Computed values

| compound | symmetry | system | theory | remark | result |
|---|---|---|---|---|---|
| unsupported (101) nanosheet comprising 8 cationic layers of orthorhombic Pca21-HfO2 | - | unpassivated film, in-plane lattice biaxially strained by +1.5%, c is the polar axis | one-shot HSE06 on r²SCAN+rVV10 orbitals and geometries | not checked against measurements; it may have no barrier to the lower form; only metastable; the k-mesh can miss a band edge | χ (bulk CBM, P⁺ surface) 0.44 eV; depth of the bulk conduction band minimum below the vacuum level of the negative polar face 2.05 eV |
| 4H-SiC | P63mc | Mg on Si's site next to interstitial F, 4H polytype, charge -1, on the Si site with 4 C at 1.88 to 1.89 Å, atom: F with 1 C at 1.44 Å and 1 Mg at 1.77 Å, part of the defect | HSE06 ΔSCF on r²SCAN geometries | such values missed their lab check, which had only other elements | F 1s core-level shift with respect to F_C in the +1 charge state -1.34 eV |
| EtSH adsorbed on Si(111), with one OH on each top Si atom | - | molecular adsorption, coverage 0.87 nm⁻² | ωB97M-V//r²SCAN+rVV10 | not checked against measurements; an idealized termination | adsorbate binding energy Eb (more negative = stronger binding) -0.50 eV |
| reaction Hf(N(CH3)2)4(NH)* + H* → Hf(N(CH3)2)3(NH)* + HN(CH3)2* on Hf/N-terminated HfN(100) | - | - | harmonic transition-state theory on optB88-vdW//rev-vdW-DF2 | the same calculation in rev-vdW-DF2 missed its lab check on barriers; a much lower path may exist | log₁₀(k1/s⁻¹), forward step, per site with θ = 1 for each adsorbed reactant, T = 200 °C -9.7; log₁₀(k1/s⁻¹), forward step, per site with θ = 1 for each adsorbed reactant, T = 300 °C -5.7; log₁₀(k1/s⁻¹), forward step, per site with θ = 1 for each adsorbed reactant, T = 400 °C -3.0; log10 of the backward rate constant in site⁻¹ s⁻¹ at 300 °C and unit coverages -3.0 |
| antipolar orthorhombic (Pbca) HfO2 with Y on 12.5% of the cation sites and compensating vacancies on 3.12% of the O sites, with the dopants clustered on neighbouring sites | - | stress-free, Hf28Y4O62 cell | HSE06 on r²SCAN+rVV10 geometries | not checked against measurements | relative energy with respect to the ferroelectric Pca2_1 phase -12.0 meV per formula unit |
| ScCp3 adsorbed on Sc/Si-terminated ScSi(010) (axes c < a < b) | - | - | detailed balance with unit sticking on rev-vdW-DF2 | this method missed its lab check on binding energies; an adsorbate's ring lies on the surface, and has nearly left its metal | log10 k_des (s⁻¹) at 200 °C -3.0; log10 k_des (s⁻¹) at 300 °C 0.7; log10 k_des (s⁻¹) at 400 °C 3.2 |
| amorphous In-Ga-Zn-O (In:Ga:Zn = 1:3:2) | - | In atom (bonded to 6 O; 3.99 Å from the defect) at interstitial H (charge -1; as H on metal; nearest metals Zn at 1.7 Å, Zn at 1.7 Å, Ga at 2.6 Å, Ga at 3.0 Å and Zn at 3.6 Å) | r²SCAN | such values missed their lab check, which had only other elements; a learned potential made the glass; usually not the lowest form at this charge; the sign means little, as η is near 1 | ¹¹⁵In C_Q -69 MHz; EFG asymmetry parameter η 0.91 |
| amorphous In-Ga-Zn-O (In:Ga:Zn = 10:1:1) | - | In atom (with a share of the trapped electrons; neighbours O at 2.04, 2.17, 2.27, 2.39 and 2.56 Å; nearest metal Ga at 2.90 Å; 1.94 Å from the defect) at an O vacancy (charge 0; the missing O was bonded to 3 In and 1 Ga; nearest metals Ga at 1.7 Å, In at 1.9 Å, In at 2.4 Å, In at 2.9 Å and In at 3.5 Å) | LAK on r²SCAN geometries | such values missed their lab check, which had only other elements; a learned potential made the glass | ¹¹⁵In C_Q -290 MHz; EFG asymmetry parameter η 0.38 |
| amorphous In-Ga-Zn-O (In:Ga:Zn = 3:2:1) | - | random atom, no defects | r²SCAN ΔSCF | not checked against measurements; a learned potential made the glass | mean shift in O 1s core-electron binding energy (ΔCEBE) across 64 sites, measured from the oxygen average in the defect-free film -0.05 eV; shift in O 1s core-electron binding energy (ΔCEBE) from the O average of the film without defects, minimum of 64 sites -0.89 eV; Eb(O 1s, highest of 64 sites) − Eb(O 1s, defect-free film mean) 0.66 eV; O 1s ΔBE spread (1σ over 64 sites) 0.36 eV; average O 1s BE shift for the 16 sites with 2 In and 1 Ga nearest neighbors (vs. the O mean in the defect-free film) -0.07 eV; average O 1s BE shift for the 6 sites with 2 In and 2 Ga nearest neighbors (vs. the O mean in the defect-free film) 0.31 eV |
| (2×1)-reconstructed Ge(100) with one H on every dimer atom after H→F exchange of 1.6 per nm² | - | reaction H(surface) + 1/2 F2(g) → F(surface) + 1/2 H2(g), cell area 1.28 nm² | HSE06//r²SCAN+rVV10 | r2SCAN+rVV10 missed its lab check on metals | mean ΔE_rxn from zero up to this coverage -3.11 eV |
| (010) surface of fluorinated β-Ga2O3, 11.6 F atoms/nm² | - | ligand transfer F* + SiHCl(CH3)2 → Cl* + SiHF(CH3)2, which hands Cl to a top Ga atom (originally bonded to 3 F and 2 O), cell area 1.37 nm² | r²SCAN+rVV10 | not checked against measurements; the ligand ends on another atom; the surface is metastable, as it has a lower form | reaction energy from the most stable bound state found to the separated products 1.21 eV |
| Si on C's site near the interface of nitrided SiO2 on the polar faces of 4H-SiC | - | 3.1 Å into the 4H-SiC from interface 2, the C face, (000-1), of 4H-SiC against nitrided SiO2, at a site bonded to 4 Si | r²SCAN | one site in one model; a metastable level in HSE06; the same calculation in HSE06 missed its lab check | position of the 0/-1 charge transition level relative to the valence-band maximum of 4H-SiC 2.21 eV; position of the -1/-2 charge transition level relative to the valence-band maximum of 4H-SiC 2.07 eV |
| alpha-alumina | - | Mg–Mg complex (MgAl–MgAl), charge 0, spin 1, about Ci symmetry, nucleus: O with 2 Al at 1.84 to 1.96 Å and 2 Mg at 2.01 to 2.25 Å, with the most spin, mean of 2 alike | PBEsol on HSE06 geometries | - | isotropic ¹⁷O hyperfine constant A_iso -9.59 MHz; ¹⁷O dipolar hyperfine coupling T (A∥ = a_iso + 2T) -38.0 MHz; eQV_zz/h at the ¹⁷O nucleus -8.04 MHz; ∫(ρ↑ − ρ↓) dV over the atom's Voronoi cell 0.499 electrons |
| GaP | F-43m | O on P's site at the P core of the Lomer edge dislocation, Burgers vector 1/2⟨110⟩, line along ⟨110⟩, glide plane (001), core structure: 5/7 ring, one defect per 15.4 Å of line | HSE06 on r²SCAN geometries | not checked against measurements; includes the potential of a charged line, which depends on the cell; the crystal between the cell's cores is strongly sheared | (+1/-1) transition level above the bulk valence band maximum for the defect at the dislocation core 1.05 eV |
| layered Ruddlesden-Popper perovskite Ca5Zr4O13 | - | fully relaxed, space group Cmc2_1, axes of the ideal Ruddlesden-Popper cell with a ≤ b | LDA | not checked against measurements | mean Zr polar displacement ⟨ua⟩ 0.023 angstrom; mean Zr polar displacement along the b axis 0.023 angstrom; avg. Zr polar shift ∥ c 0.000 angstrom; ionic polarisation using formal charges 8.9 μC cm⁻² |
| monoclinic IGZO (InGaZnO4) | P2/m, No. 10 | oxygen divacancy (VO–VO), Ga and Zn ordered in rows, charge +1, spin 1/2, on the O site with 3 In and 1 Zn at a mean 2.12 Å and the O site with 3 In and 1 Zn at a mean 2.12 Å, about C2h symmetry, nucleus: O with 1 Ga at 1.94 Å and 3 In at 2.19 to 2.24 Å, 2.19 Å from the atom with the most spin, mean of 4 alike | HSE | this charge is never the stable one | isotropic ¹⁷O hyperfine constant A_iso -20.7 MHz; ¹⁷O dipolar hyperfine coupling T (A∥ = a_iso + 2T) -2.54 MHz; eQV_zz/h at the ¹⁷O nucleus -1.54 MHz; EFG asymmetry parameter η 0.36; ∫(ρ↑ − ρ↓) dV over the atom's Voronoi cell 0.020 electrons; PAW-sphere s spin population of the atom 0.003 electrons |
| 1T-hafnium disulfide | P-3m1, No. 164 | S-site Te (TeS) | HSE | - | (+4/0) thermodynamic transition level above the valence band edge 0.37 eV; (+4/0) thermodynamic transition level below the conduction band edge 1.49 eV |
| amorphous oxide of In and Ga in the atomic ratio 1:5 | - | O atom (bonded to 3 Ga; 3.65 Å from the defect) at an O vacancy (charge 0; the missing O was bonded to 1 In and 2 Ga; nearest metals Ga at 1.6 Å, Ga at 2.1 Å, In at 2.2 Å, Ga at 3.0 Å and Ga at 3.3 Å) | r²SCAN | not checked against measurements; a learned potential made the glass; with the core hole its sign may differ | initial-state ΔBE(O 1s) vs. the O mean in the defect-free film 0.24 eV; initial-state O 1s core-level binding energy shift relative to the same atom in the defect-free structure -0.06 eV |
| SiHCl3 on Si-terminated tetragonal WSi2(112) in the presence of preadsorbed oxygen (12.9 × 10¹⁴ atoms/cm²) | - | A = 1.24 nm² | rev-vdW-DF2 | this method missed its lab check on clean surfaces; the surface itself rearranges; may include a further rebuilding of the surface | adsorption energy ΔE_ads (exothermic negative) -0.51 eV; change in adsorption energy relative to the clean surface (positive = weaker binding) -0.11 eV |
| near-surface diffusion of atomic P into the Rh(111) slab | - | P coverage 1.8 nm⁻², inward, lowest-energy surface site → lowest-energy site at 2.15–4.3 Å depth | RPBE on rescaled rev-vdW-DF2 geometries | not checked against measurements; the saddle leads to a state with a displaced host atom | overall activation barrier Ea (not ZPE-corrected) 3.31 eV |
| quartz (silica) | P3221, No. 154 | S–Sn complex (SO–SnSi), charge -1, spin 1/2, about C1 symmetry, nucleus: O with 1 Si at 1.59 Å and 1 Sn at 2.01 Å, 2.01 Å from the atom with the most spin | HSE | - | ¹⁷O principal hyperfine coupling constant (smallest in magnitude) -86.0 MHz; ¹⁷O HFC principal value Aii (second largest in magnitude) -86.3 MHz; ¹⁷O HFC principal value Aii (greatest in magnitude) -160 MHz; core contribution to the ¹⁷O Fermi contact term 19.2 MHz |
| uncoated rutile-phase TiO2(110) | - | ordered monolayer of the thiol C6H6S (R-SH → RS* + H*, R = phenyl, H* on a surface anion), molecular coverage 5.23 nm⁻², 2 per periodic cell | rev-vdW-DF2 | this kind of calculation missed its lab check; sensitive to the slab's thickness; not every molecule is bonded to the surface; protons moved, so the layer isn't quite the equation's product | film thickness from the topmost atom of the uncoated substrate to the topmost atom of the monolayer, ignoring hydrogen 5.6 angstrom |
| antipolar Pbca phase of ZrO2 with Zn substituted on 3.12% of the cation sites and 1.56% of the O sites vacant for charge compensation | - | epitaxial constraint: polar phase (001), biaxial strain +2%, orientation of lowest energy for this phase, 1 SQS, Zr31ZnO63 | r²SCAN+rVV10 | not checked against measurements | film energy relative to the polar orthorhombic phase (Pca2_1) film -17.2 meV per formula unit |
| tetragonal copper dialuminide (CuAl2) | I4/mcm, No. 140 | O-S pair (interstitial O and interstitial S), theta phase, 96-site supercell, separated by 2.84 Å with 2 neighboring host atoms in common, O and S adjacent to 4 and 4 Al respectively | r²SCAN | - | excess relaxation volume of the pair over the two separated defects combined -0.7 Å³; maximum displacement d_max of the host atoms 0.60 angstrom; closest O-Al contact 1.84 angstrom; closest S-Al contact 2.25 angstrom |